First-principles data

PET-OMAD-S (machine-learned potential) run on PtRhScY (space group P4mm, no. 99) finished: elastic modulus C44 = 44.90 GPa, Hill-averaged Poisson ratio = 0.358, polycrystalline longitudinal elastic wave velocity vl = 4.236 km/s, vt (polycrystal) = 1.993 km/s, Debye temperature from elastic constants = 253.6 K
PET-OMat-S (machine-learned potential) run on CoGe4Pt (space group R-3m, no. 166) finished: elastic modulus C44 = 35.63 GPa, Hill-averaged Poisson ratio = 0.378, polycrystalline longitudinal elastic wave velocity vl = 4.238 km/s, vt (polycrystal) = 1.880 km/s, Debye temperature from elastic constants = 246.6 K
r²SCAN run on Mg3ZnSe4 (space group I-42m) finished: elastic modulus C44 = 28.57 GPa, max. Γ phonon freq. (computed cell) = 309.8 1/cm, Hill-averaged Poisson ratio = 0.334, polycrystalline longitudinal elastic wave velocity vl = 4.630 km/s, vt (polycrystal) = 2.310 km/s, Debye temperature from elastic constants = 262.7 K
MACE-MPA-0 (machine-learned potential) run on Cu4NiRh (space group P4/mmm, no. 123) finished: elastic modulus C44 = 94.94 GPa, Hill-averaged Poisson ratio = 0.329, polycrystalline longitudinal elastic wave velocity vl = 4.924 km/s, vt (polycrystal) = 2.485 km/s, Debye temperature from elastic constants = 359.5 K
DFT-LDA run on RbAlF2Cl2 (space group P4/mmm) finished: elastic modulus C44 = 34.05 GPa, Hill-averaged Poisson ratio = 0.242, polycrystalline longitudinal elastic wave velocity vl = 5.779 km/s, vt (polycrystal) = 3.371 km/s, Debye temperature from elastic constants = 422.9 K
PET-OMAD-S (machine-learned potential) run on Ba6CaSr8 (space group R-3, no. 148) finished: elastic modulus C44 = 3.60 GPa, Hill-averaged Poisson ratio = 0.297, polycrystalline longitudinal elastic wave velocity vl = 2.244 km/s, vt (polycrystal) = 1.205 km/s, Debye temperature from elastic constants = 105.5 K
PET-OMat-S (machine-learned potential) run on N2Zr3 (space group R3m, no. 160) (remark: doubtful: the cell is unstable against strain in DFT) finished: elastic modulus C44 = 33.04 GPa, Hill-averaged Poisson ratio = 0.343, polycrystalline longitudinal elastic wave velocity vl = 5.951 km/s, vt (polycrystal) = 2.912 km/s, Debye temperature from elastic constants = 397.8 K
PET-MAD-S 1.6 (machine-learned potential) run on CsF6LiZr (space group P312, no. 149) finished: elastic modulus C44 = 12.53 GPa, Hill-averaged Poisson ratio = 0.320, polycrystalline longitudinal elastic wave velocity vl = 3.476 km/s, vt (polycrystal) = 1.788 km/s, Debye temperature from elastic constants = 225.4 K
MEAM (force field) run on zeta-N3Ti4 (remark: doubtful: the cell is unstable against strain in DFT) finished: elastic modulus C44 = 75.43 GPa, Hill-averaged Poisson ratio = 0.303, polycrystalline longitudinal elastic wave velocity vl = 8.143 km/s, vt (polycrystal) = 4.332 km/s, Debye temperature from elastic constants = 655.7 K
PET-MAD-S 1.6 (machine-learned potential) run on CdGeS4Tl2 (space group I-42m, no. 121) finished: elastic modulus C44 = 6.85 GPa, Hill-averaged Poisson ratio = 0.331, polycrystalline longitudinal elastic wave velocity vl = 2.780 km/s, vt (polycrystal) = 1.399 km/s, Debye temperature from elastic constants = 159.3 K
PET-OMat-S (machine-learned potential) run on TiZr2Ga2 (space group P4/mbm) finished: elastic modulus C44 = 93.59 GPa, max. Γ phonon freq. (computed cell) = 262.0 1/cm, Hill-averaged Poisson ratio = 0.260, polycrystalline longitudinal elastic wave velocity vl = 5.499 km/s, vt (polycrystal) = 3.130 km/s, Debye temperature from elastic constants = 387.4 K
SevenNet-0 (machine-learned potential) run on Au4HfMn (space group P4/mmm, no. 123) finished: elastic modulus C44 = 28.36 GPa, Hill-averaged Poisson ratio = 0.427
MACE-MPA-0 (machine-learned potential) run on AlO3Si (space group P-31m, no. 162) finished: elastic modulus C44 = 32.14 GPa, max. Γ phonon freq. (computed cell) = 765.2 1/cm, Hill-averaged Poisson ratio = 0.286, polycrystalline longitudinal elastic wave velocity vl = 8.588 km/s, vt (polycrystal) = 4.700 km/s, Debye temperature from elastic constants = 690.5 K
PET-MAD-S 1.6 (machine-learned potential) run on chalcopyrite CdP2Sn finished: elastic modulus C44 = 36.87 GPa, Hill-averaged Poisson ratio = 0.313, polycrystalline longitudinal elastic wave velocity vl = 4.494 km/s, vt (polycrystal) = 2.346 km/s, Debye temperature from elastic constants = 265.3 K [measured: Debye temperature 264 K (chalcopyrite)]
SevenNet-l3i5 (machine-learned potential) run on LaAuAs (space group P63/mmc) (remark: doubtful: it relaxed to a cell whose proportions differ from the given one's by over 8%) finished: elastic modulus C44 = 22.04 GPa, Hill-averaged Poisson ratio = 0.335, polycrystalline longitudinal elastic wave velocity vl = 3.330 km/s, vt (polycrystal) = 1.657 km/s, Debye temperature from elastic constants = 192.0 K
SevenNet-l3i5 (machine-learned potential) run on CoNi4Si10 (space group I4/m, no. 87) finished: elastic modulus C44 = 32.89 GPa, Hill-averaged Poisson ratio = 0.431, polycrystalline longitudinal elastic wave velocity vl = 6.390 km/s, vt (polycrystal) = 2.228 km/s, Debye temperature from elastic constants = 319.1 K
BEEF-vdW run on ordered K2.5Li0.5Sb (space group R-3m, no. 166) finished: elastic modulus C44 = 1.27 GPa, Hill-averaged Poisson ratio = 0.345
MACE-MPA-0 (machine-learned potential) run on CuHfMoTi (space group P4mm, no. 99) finished: elastic modulus C44 = 43.85 GPa, Hill-averaged Poisson ratio = 0.324, polycrystalline longitudinal elastic wave velocity vl = 4.485 km/s, vt (polycrystal) = 2.288 km/s, Debye temperature from elastic constants = 299.5 K
PET-OMat-S (machine-learned potential) run on LaMgPd2Zn (space group I-4m2, no. 119) finished: elastic modulus C44 = 16.02 GPa, Hill-averaged Poisson ratio = 0.408, polycrystalline longitudinal elastic wave velocity vl = 3.627 km/s, vt (polycrystal) = 1.430 km/s, Debye temperature from elastic constants = 175.8 K
MACE-MPA-0 (machine-learned potential) run on AuLaO (space group R-3m, no. 166) finished: elastic modulus C44 = 38.35 GPa, Hill-averaged Poisson ratio = 0.355, polycrystalline longitudinal elastic wave velocity vl = 3.602 km/s, vt (polycrystal) = 1.707 km/s, Debye temperature from elastic constants = 205.6 K
PET-MAD-S 1.6 (machine-learned potential) run on BiISr2 (space group R-3m, no. 166) finished: elastic modulus C44 = 14.95 GPa, Hill-averaged Poisson ratio = 0.228, polycrystalline longitudinal elastic wave velocity vl = 2.803 km/s, vt (polycrystal) = 1.663 km/s, Debye temperature from elastic constants = 158.7 K
PET-MAD-S 1.6 (machine-learned potential) run on Y4Au5In (space group P4/mmm) finished: elastic modulus C44 = 24.38 GPa, Hill-averaged Poisson ratio = 0.340, polycrystalline longitudinal elastic wave velocity vl = 3.213 km/s, vt (polycrystal) = 1.582 km/s, Debye temperature from elastic constants = 186.5 K
GGA-PBEsol run on Ge2PdZr2 (space group P4/mbm, no. 127) finished: elastic modulus C44 = 109.2 GPa, Hill-averaged Poisson ratio = 0.277, polycrystalline longitudinal elastic wave velocity vl = 5.585 km/s, vt (polycrystal) = 3.103 km/s, Debye temperature from elastic constants = 396.7 K
MACE-MPA-0 (machine-learned potential) run on As2CrLa (space group R-3m, no. 166) finished: elastic modulus C44 = 57.67 GPa, Hill-averaged Poisson ratio = 0.254, polycrystalline longitudinal elastic wave velocity vl = 4.368 km/s, vt (polycrystal) = 2.508 km/s, Debye temperature from elastic constants = 297.2 K
PET-OMat-S (machine-learned potential) run on NiCuF6 (space group R-3) finished: elastic modulus C44 = 51.30 GPa, Hill-averaged Poisson ratio = 0.155, polycrystalline longitudinal elastic wave velocity vl = 4.560 km/s, vt (polycrystal) = 2.914 km/s, Debye temperature from elastic constants = 419.5 K
EAM (force field) run on TaFe2Pt (space group I-4m2) finished: elastic modulus C44 = 92.92 GPa, Hill-averaged Poisson ratio = 0.398
SevenNet-l3i5 (machine-learned potential) run on Sc2TiSnN (space group P4/mmm) finished: elastic modulus C44 = 56.92 GPa, Hill-averaged Poisson ratio = 0.252
MACE-MPA-0 (machine-learned potential) run on AgPRuSr (space group P4/nmm, no. 129) finished: elastic modulus C44 = 7.11 GPa, Hill-averaged Poisson ratio = 0.335
PET-OMat-S (machine-learned potential) run on Al5Co2Ta (space group I4/mmm, no. 139) finished: elastic modulus C44 = 101.7 GPa, Hill-averaged Poisson ratio = 0.228, polycrystalline longitudinal elastic wave velocity vl = 6.392 km/s, vt (polycrystal) = 3.793 km/s, Debye temperature from elastic constants = 520.4 K
PET-OMat-S+D3(BJ) (machine-learned potential) run on ordered GaTe0.5Se0.5 (space group P3m1, no. 156) finished: elastic modulus C44 = 10.31 GPa, Hill-averaged Poisson ratio = 0.248
PET-MAD-S 1.6 (machine-learned potential) run on BaPdRhSb2 (space group P4/nmm, no. 129) finished: elastic modulus C44 = 26.81 GPa, Hill-averaged Poisson ratio = 0.340, polycrystalline longitudinal elastic wave velocity vl = 3.880 km/s, vt (polycrystal) = 1.908 km/s, Debye temperature from elastic constants = 222.1 K
MACE-MPA-0 (machine-learned potential) run on PdAuSn (space group I4mm) finished: elastic modulus C44 = 20.57 GPa, Hill-averaged Poisson ratio = 0.405